Simulation summary

formula & space group & theory & energy width of the hyperbolic regime [eV] & CIELAB chroma C*ab & color coordinate L* & CIELAB red–green component & b* & minimum ħω_p over polarizations [eV] \\
\hline
La4Ni3O10 & I4/mmm & r²SCAN & 0.53 & 12 & 49 & -11 & 4 & 0.11 \\
BaGaPd & No. 198 & r²SCAN & 0.00 & 10 & 79 & -5 & 9 & 3.07 \\
Al16Pt3Sc4 & No. 123 & r²SCAN & 0.00 & 2 & 80 & -1 & 1 & 2.19 \\
TaW & Cmmm & r2SCAN+rVV10 & 0.00 & 3 & 79 & 1 & 3 & 7.76 \\